Computed values

When Li5TmMg2Ir2 (R-3m) is calculated with r²SCAN, the V/N is 17.9 Å³/atom.
When CsAgMg2Te3 (Ama2) is calculated with r2SCAN+rVV10, the V/N is 35.5 Å³/atom.
We ran r²SCAN on RbAgUS3 (Cmcm) and found that its magnetic moment is 0.33 μB per atom.
When Ta2VO6 (Pnnm) is calculated with r²SCAN, the density is 8.10 g/cc, the energy relative to competing phases is 45 meV atom⁻¹ and the atomization energy per atom is 7.11 eV atom⁻¹.